DFT results

We ran r²SCAN on intermetallic Li7Sn3 (space group P21/m) and found that its second-order elastic constant C11 is 59.6 GPa, its second-order elastic constant C12 is 19.8 GPa, its second-order elastic constant C13 is 17.6 GPa, its second-order elastic constant C22 is 79.3 GPa, its second-order elastic constant C23 is -7.0 GPa and its second-order elastic constant C33 is 88.0 GPa.